Calculated properties

At the HSE06 hybrid DFT level, Co replacing Al (Co(Al)) in rhombohedral lanthanum aluminate in R-3c, No. 167 (total magnetic moment 0 μB for q = 0 and 1 μB for q = -1, metastable configuration at q = -1) (remark: a lower electronic state was found; such energies were too low in their lab check) shows a vertical emission energy if radiative (electron capture at charge 0) of 0.94 eV, a vertical photoionization energy (electron release from charge -1) of 3.59 eV, a vertical emission energy if radiative (hole capture at charge -1) of 1.88 eV and a vertical photoionization energy (hole release from charge 0) of 4.53 eV.

At the LC-ωPBE-D3(BJ)/SMD//B3LYP-D4 level, the aqueous cleavage of the Ge-Se bond of GeH2(OH)-SeGeH3 (a cluster model of GeSe) by OH⁻ (3 further explicit waters, etchant at 1 mol/L, direct path with no adduct) (remark: this method missed its lab check) shows a Gibbs energy barrier at 25 °C (largest rise from the reactants or any minimum reached first) of 46.5 kJ/mol and a log10 of the Eyring rate per bond in s⁻¹ (25 °C, 1 mol/L of etchant) of 4.6.

At the HISS level, Pd replacing Ga (Pd(Ga)) in zinc-blende gallium phosphide in F-43m, No. 216 (net magnetization 1 μB (q = -2), 0 μB (q = -3)) (remark: this method missed its lab check) shows a transition level above valence band (-2/-3) of 2.35 eV and a transition level below conduction band (-2/-3) of 0.19 eV.

At the rev-vdW-DF2 level, the band of the rock of CH3 bonded to Si (mixed with the antisymmetric Si-C stretch of CH3 bonded to Si; Al-O stretch of OH bonded to two Al; the 3rd highest in wavenumber of 3 such; 2 modes per cell) at the reacting site after the step O-H* + SiMe3(NMe2) → O-SiMe3* + HNMe2 on hydroxylated α-Al2O3(0001) surface with 15.3 bridging OH groups per nm² (cell covering 1.4 square nanometres) (remark: such values missed their lab check in r2SCAN+rVV10; the product may have lower forms) shows a harmonic wavenumber (intensity-weighted mean) of 648 cm-1.

At the r2SCAN+rVV10 level, the etch step (*O)2SiF2 + H2O(g) → (*O)SiF2(OH) + *OH (H2O breaking the Si-O back bond; once the site has reacted with 1 HF) on a-SiO2 surface at a coverage of 4.1 F nm⁻² (attack on the 1.60 Å bond of the Si with pre-reaction bonds to F (1.56, 1.57 Å) and O (1.60, 1.60 Å), in a cell of 1.45 nm²) (remark: one patch of a glass that a learned potential made; one site of one small amorphous model; the surface is metastable, as it has a lower form) shows a change in the cell's outward dipole (at the transition state, from the surface before the step) of 0.30 e Å and a change in the cell's outward dipole (with the products adsorbed, from the surface before the step) of 0.18 e Å.

At the G0W0@ωB97X-D3(BJ)//ωB97X-D3(BJ) level, gaseous SnCl2(OMe) (name: dichloro(methoxo)tin) (remark: not checked against measurements) shows a binding energy of occupied level 19 (counted from the highest, with levels of like energy grouped) of 24.8 eV, a binding energy of occupied level 20 (counted from the highest, with levels of like energy grouped) of 25.2 eV and a binding energy of occupied level 21 (counted from the highest, with levels of like energy grouped) of 30.7 eV.

According to LAK on r2SCAN geometries, an O atom (bonded to 3 In and 1 Ga; to 4 In without the defect; 2.27 Å from the defect) at an O vacancy holding two H (charge 0; as two H on metals; the missing O was bonded to 2 Ga and 1 Zn; nearest metals Ga at 1.6 Å, Ga at 2.1 Å, Zn at 2.1 Å, Ga at 3.2 Å and In at 3.5 Å) in amorphous In-Ga-Zn-O (In:Ga:Zn = 10:1:1) (remark: such values missed their lab check; a learned potential made the glass; includes a lasting rearrangement of the glass) has a quadrupole coupling C_Q of ¹⁷O of -2.59 MHz.

According to r2SCAN+rVV10, WF6 on the (111) face of fluorinated bixbyite In2O3 with 10.1 F/nm² (adsorbed as the whole molecule, 0.56 per square nanometre) (remark: not checked against measurements; one of several forms of this termination; a bond of the surface opens) has an adsorption energy (negative if bound) of -1.10 eV.

According to HSE06+D3(BJ)//r2SCAN+rVV10, a single Ti atom adsorbed on monolayer MoSe2 (remark: the same calculation in r2SCAN+rVV10 missed its lab check on metal adatoms) has an adsorption energy from the free atom (negative if bound) of -2.030 eV.

At the detailed balance with unit sticking on r2SCAN+rVV10//rev-vdW-DF2 level, the cyclic adsorbate cyclo[C(CH2)CHCHCHCH] on an Ir(100) slab (remark: the same calculation in rev-vdW-DF2 missed its lab check on binding energies) shows a log10 of the desorption rate constant in s⁻¹ (200 °C) of -32.6, a log10 of the desorption rate constant in s⁻¹ (300 °C) of -23.6 and a log10 of the desorption rate constant in s⁻¹ (400 °C) of -17.3.

At the LAK on r2SCAN geometries level, an O atom (bonded to 4 In; 3.90 Å from the defect) at interstitial H (charge -1; as H on metal; nearest metals In at 1.8 Å, Zn at 2.2 Å, Zn at 2.5 Å, In at 2.7 Å and In at 3.0 Å) in amorphous In-Zn oxide (In:Zn = 2:1) (remark: such values missed their lab check; a learned potential made the glass; usually not the lowest form at this charge; includes a lasting rearrangement of the glass) shows a quadrupole coupling C_Q of ¹⁷O of 1.77 MHz.

According to r2SCAN meta-GGA, Pt replacing Zn (Pt(Zn)) in wurtzite zinc oxide (net magnetization 2 μB (q = +2), 1 μB (q = +1)) (remark: the spin is unsure; this method missed its lab check) has a transition level above valence band (+2/+1) of 0.00 eV and a transition level below conduction band (+2/+1) of 1.26 eV.

According to RPBE on r2SCAN geometries, Ti_Ru substitutional defect in amorphous Ru50Zr50 (unweighted average over sites) (remark: not checked against measurements; a learned potential made the glass; some hops differ from the host atom's; sites were chosen for an easy hop of the host's atom) has a binding energy to a neighbouring Ru vacancy (positive if they attract) of -0.40 eV.

According to r2SCAN meta-GGA, Ti on Si's site near the interface of pseudomorphic Si0.75Ge0.25 on Si(001) (2.0 Å into the Si from interface 1, at a site bonded to 4 Si) (remark: one site in one model) has a transition level above valence band of Si0.75Ge0.25 (0/-1) of 0.50 eV.

According to PBEsol on HSE06 geometries, the vacancy-Ti pair (Vac(Mg)–Ti(Mg)) in rock-salt magnesium oxide (charge -2, spin 1, about C2v symmetry, nucleus: O with 4 Mg at 1.98 to 2.06 Å and 1 Ti at 2.09 Å, 2.09 Å from the atom with the most spin, mean of 2 alike) has an isotropic ¹⁷O hyperfine coupling a of 1.86 MHz, an axial ¹⁷O hyperfine coupling b (A∥ = a + 2b) of -2.44 MHz, a quadrupole coupling eQVzz/h of ¹⁷O of 0.89 MHz and a net spin on the atom (in its Voronoi cell) of 0.035 electrons.

At the binary-encounter-Bethe (BEB) theory on G0W0 levels//ωB97X-D3(BJ) level, gaseous Mo(CO)2(PF3) (name: dicarbonyl(trifluorophosphine)molybdenum) (remark: not checked against measurements) shows an electron-impact ionization rate coefficient (Maxwellian electrons, kT = 2 eV) of 8.6e-16 m³/s, an electron-impact ionization rate coefficient (Maxwellian electrons, kT = 3 eV) of 5.1e-15 m³/s, an electron-impact ionization rate coefficient (Maxwellian electrons, kT = 5 eV) of 2.7e-14 m³/s and an electron-impact ionization rate coefficient (Maxwellian electrons, kT = 10 eV) of 1.2e-13 m³/s.

According to RPBE//r2SCAN+rVV10, the removal of one surface atom as TaCl5(g) on initially bare Ta(110), after adsorbing 9.8 Cl per nm² (0.92 nm² cell) (remark: not checked against measurements; an upper bound) has a removal energy (at the easiest site found, with any ligands taken from the surface) of 4.49 eV.

According to rev-vdW-DF2, the reaction Ni(CH2CHCH2)(Cp)* → Ni(CH2CCH2)(Cp)* + H* on Si-terminated NiSi2(111) precovered with 5.2 CH3 per nm² (1.15 nm² of surface per periodic cell) (remark: DFT didn't follow the whole path) has a C-H distance in the transition state (breaking bond) of 1.49 Å, a magnitude of the transition state's imaginary frequency (rigid slab) of 1069 cm-1, a net Bader charge on the adsorbate in the transition state of -0.84 e and a zero-point correction to the forward barrier of -0.21 eV.

According to HISS, C on O's site near the interface of amorphous SiO2 on amorphous InGaZnO4 (model 2) (3.4 Å into the amorphous InGaZnO4 from interface 2) (remark: one site in one model; a metastable level in HSE06; the glass itself may hold the carrier; the same calculation in HSE06 missed its lab check) has a transition level above valence band of amorphous InGaZnO4 (-1/-2) of 3.29 eV.

At the HISS level, a regular Si-Si bond with added 2 H near the interface of SiO2 on Si0.75Ge0.25(001) strained to Si (1.6 Å into the Si0.75Ge0.25 from interface 1) (remark: one site in one model; one charge is only metastable; the defect moves or rebonds away from this site; includes a wider rearrangement of the stack; its depth differs with its charge; the same calculation in HSE06 missed its lab check) shows a transition level above valence band of Si0.75Ge0.25 (+1/0) of -0.54 eV.

According to PBE0-D3(BJ) on r2SCAN+rVV10 geometries, the reaction C=C + HBr → C(Br)-CH of one molecule with one C=C bond in hydrogenated amorphous carbon (a-C:H) with 36% H (modelled as C96H54) (at one 1.34 Å bond picked as typical, with the attacked C bonded to 1 H and 2 C, and the double bond's other C to 3 C at angles of 113° and 127° to the bond) (remark: not checked against measurements; the glass is a bond-switching model) has an energy of the molecule beside the bond before it reacts (relative to the free gas and the empty glass) of -0.13 eV.

At the rev-vdW-DF2 level, Al(N(CH3)2)3 adsorbed on Al-terminated RuAl(100) precovered with 1.9 acac per nm² (1.61 nm² cell, acac: acetylacetonate) (remark: this method missed its lab check on clean surfaces) shows an adsorption energy (negative if bound) of -2.95 eV and a change in adsorption energy from the clean surface (positive if weaker) of 0.01 eV.

At the TASK level, interstitial oxygen near the interfaces of a Hf0.5Zr0.5O2/SiO2 bilayer dielectric on Si(001) (in a-SiO2 at a distance of 0.9 Å from interface 1, where the upper Si(001) surface meets SiO2, attached to 2 Si when q = +1 and 2 Si when q = -2) (remark: one site in one model; shallow levels aren't counted; the defect moves or rebonds away from this site; its depth differs with its charge) shows a stable charge across the gap of Si of -2 e.

According to r2SCAN ΔSCF on r2SCAN+rVV10 geometries, an O atom (in C12H10Co2O6; bonded to C, and to Hf of the surface; O-C 1.25 Å, O-surface Hf 2.14 Å) of reacted dicobalt hexacarbonyl tert-butylacetylene (rearranged) on bare monoclinic HfO2(-111) (coverage 0.76 per nm²) (remark: its lab check passed, but had no case like this; other products may be lower) has an initial-state part of the O 1s shift (relative to the substrate's own line) of 1.36 eV.